Simulation summary

According to N12, InAlPAs [P3m1] (-3% uniaxial strain along [1-100]) has a calculated band gap of 1.29 eV.
According to PBEsol+D3(BJ)+SOC, NaYSSe [R3m, No. 160] has a calculated band gap of 1.60 eV.
According to HSE06, BeCu$_{2}$SnTe$_{4}$ [I$\bar{4}$, No. 82] (-2.4% uniaxial strain along [100]) has a calculated band gap of 0.79 eV.
According to MGGAC, InAl$_{3}$Sb$_{4}$ [P3m1, No. 156] has a calculated band gap of 1.53 eV.
At the GGA-PBEsol level, ZrNb [P4/nmm, No. 129] shows a calculated band gap of 0.00 eV.
According to GGA-PBEsol, YCo$_{3}$B$_{2}$ [P6/mmm, No. 191] (on the lattice of ScCo3B2) has a calculated band gap of 0.00 eV. Experiment gives unstrained YCo3B2 (P6/mmm) a band gap of 0 eV (a metal, no gap).
At the PBE0-1/3 level, Cu$_{2}$SiS$_{2}$Te [Imm2, No. 44] shows a calculated band gap of 2.81 eV.
According to evGW0@r2SCAN, tetragonal scheelite BiVO$_{4}$ [I4$_{1}$/a, No. 88] has a calculated band gap of 3.81 eV.
According to r²SCAN, NbTa$_{2}$C$_{2}$ [R$\bar{3}$m, No. 166] (on the lattice of NbV2C2) has a calculated band gap of 0.00 eV.
According to HSE12, RuCoAl [Cmcm, No. 63] (+1.6% biaxial strain in the (001) plane) has a calculated band gap of 0.00 eV.
According to HISS, Cu$_{2}$HgGeSe$_{3}$Te [Cm, No. 8] (remark: doubtful) has a calculated band gap of 0.92 eV.
At the B3LYP+SOC level, BeGaAlSe$_{4}$ [I$\bar{4}$, No. 82] (-1.6% biaxial strain in the (001) plane) shows a calculated band gap of 2.90 eV.
According to LAK, CuF$_{3}$ [R$\bar{3}$c, No. 167] has a calculated band gap of 0.00 eV.
At the LDA level, K$_{3}$InI$_{4}$ [I4/mmm, No. 139] (+1% uniaxial strain along [100]) shows a calculated band gap of 2.20 eV.
At the r²SCAN level, Mg$_{3}$SnSe$_{4}$ [P4/mmm, No. 123] (on the lattice of Mg3SnS4) shows a calculated band gap of 0.00 eV.
According to HSE12s, HfTaNiSi$_{3}$ [Amm2, No. 38] has a calculated band gap of 0.00 eV.
At the HSE12 level, Ra$_{4}$Sr$_{2}$Se$_{3}$S$_{3}$ [C2, No. 5] shows a calculated band gap of 3.38 eV.
At the HSE12s+SOC level, TaSi3CGe3 [R3m] shows a calculated band gap of 0.00 eV.
According to OFR2, ScNbSn [P4/nmm, No. 129] (on the lattice of ScNbGe) has a calculated band gap of 0.00 eV.
According to HISS, HfPt$_{2}$Ga [P6$_{3}$/mmc, No. 194] has a calculated band gap of 0.00 eV.
According to vdW-DF-cx, TaVIr$_{6}$Al$_{4}$ [I4/mmm, No. 139] (+1.2% uniaxial strain along [001]) has a calculated band gap of 0.00 eV.
At the HISS level, Nb$_{4}$CN [I$\bar{4}$m2, No. 119] shows a calculated band gap of 0.00 eV.
According to GAM, monoclinic AlNbO4 [C2/m] has a calculated band gap of 3.55 eV.
According to r²SCAN, TaW$_{5}$ [P$\bar{3}$m1, No. 164] has a calculated band gap of 0.00 eV.
At the HSE06 level, InGa$_{3}$AsBi$_{3}$ [R3m, No. 160] (on the lattice of InGa3AsSb3) shows a calculated band gap of 0.00 eV.
At the HSE06 level, Sr$_{2}$Ag$_{6}$Al$_{3}$Ga [P$\bar{6}$m2, No. 187] shows a calculated band gap of 0.00 eV.
According to HSE06, Y$_{3}$Zn [P4/mmm, No. 123] has a calculated band gap of 0.00 eV.
According to HSEsol, Zn$_{3}$SiAl [P6$_{3}$mc, No. 186] (on the lattice of Zn3GaAl) has a calculated band gap of 0.00 eV.
At the GGA-PBEsol level, InGeAlTe3 [P3m1] shows a calculated band gap of 0.00 eV.
According to HSE06, BaPbCl4 [P4/mmm] has a calculated band gap of 4.28 eV.
At the rev-vdW-DF2 level, ZrTaGaC [P-3m1] shows a calculated band gap of 0.00 eV.
According to GGA-PBEsol, Pb3Sn3Se2Te4 [C2/m] has a calculated band gap of 0.00 eV.